First-principles data

A gold-for-silicon substitution (AuSi) in beta-silicon carbide (net magnetization 3 μB (q = 0), 2 μB (q = -1)) was studied in DD-r2SCAN + one-dimensional multiphonon theory with HSE06 coupling (remark: the spin is unsure; from an extrapolated curve; such values missed their lab check badly, and real capture can be far faster), where its σn(T = 300 K) for direct multiphonon capture of an electron at a defect of charge 0 equals 6e-17 cm².